Compound	Symmetry	Case	Method	WF [eV]
AgLaSb2 (100) surface	P4/nmm, no. 129	8.8 Å thick layer	PBEsol	3.85
CoFe2Ni (110) surface	Pmmm, no. 47	8.2 Å thick layer	PBEsol	4.80
RhPt	P4/mmm	(110) surface, 9.6 Å film	PBEsol	5.49
WRe2S6	-	sheet	RPBE	3.91
C4MoSi3 (11-20) surface	P3m1, no. 156	4.7 Å thick layer	vdW-DF-C09	4.84
CoSiTi (10-10) surface	P-62m, no. 189	10.3 Å thick layer	PBEsol	4.00
Al3TaTi2 (110) surface	Pmmm, no. 47	9.2 Å thick layer	RPBE	4.09
GeSiTi (010) surface	Fdd2, no. 43	6.5 Å thick layer	PBEsol	4.03